Simulation summary

crystal & symmetry & system & functional & remark & result \\
\hline
BeCa7Ge16O40 & Cm, #8 & - & r2SCANh & - & cell volume per atom 10.7 Å^3/atom \\
AgCuHgSnTe4 & I-4 & interstitial I & a hydrogen-like model (on r2SCAN's band mass) & a hydrogen-like estimate & position of the defect's donor level below E_CBM 0.01 eV; distance of the deepest charge transition level from the closer band edge 0.01 eV \\
Pd4Mn & Cmmm, #65 & - & r2SCAN meta-GGA & - & shear modulus 61 GPa; elastic modulus (E) 163 GPa \\
Pd2NaSe3 & P-3m1, #164 & - & r2SCAN+rVV10 & - & compression modulus 36 GPa \\
CaNiPd3O8 & R-3m & - & r2SCAN+U & - & net spin moment 0.00 μB per atom \\
ZnPdTi6 & Pm-3, #200 & - & r2SCAN meta-GGA & - & cell volume per atom 16.1 Å^3/atom \\
(111)-oriented Al2Mo surface & Fddd, #70 & slab: large & RPBE & - & RPBE adsorption energy of C 1.23 eV; RPBE adsorption energy of O -1.33 eV; carbon adsorption energy minus oxygen adsorption energy calculated with the RPBE functional 2.56 eV \\
(110)-oriented Er2TeO6 surface & P42/mnm, #136 & - & r2SCAN meta-GGA & 4f levels left out & ionization potential (IP) 6.64 eV \\
Sb8Se3 & R-3m, #166 & - & r2SCAN+rVV10 & - & density ρ 6.25 g/cc; E_hull (compound itself excluded from the hull) 19 meV atom⁻¹; cohesive energy of the solid 2.88 eV/atom; electronic DOS g(EF) 0.06 per eV per atom \\
YMgZn & P-62m & (0001) surface & r2SCAN meta-GGA & - & γ_surf 1.12 J m-2 \\
Cr7YCa8F40 & P-1, #2 & - & r2SCAN+U & the magnetic order is undecided & net spin moment 0.05 μB per atom \\
InAuI4 & C2/c, #15 & - & r2SCAN+rVV10 & - & compression modulus 9 GPa \\
LiGe3P3 & Pbam, #55 & - & HSE06 hybrid DFT & - & theoretical E_gap 1.42 eV \\
CdTl2GeTe4 & I-42m, #121 & - & the study of doping limits (r2SCAN, against HSE06's band edges) & - & n-type Fermi-level limit below EC 0.22 eV \\
Ti6O2N & P-31m, #162 & - & r2SCAN meta-GGA & - & theoretical E_gap 0.00 eV \\
Bi5S8 & F-43m, #216 & - & r2SCAN+rVV10 & - & shear modulus 7 GPa; elastic modulus (E) 19 GPa \\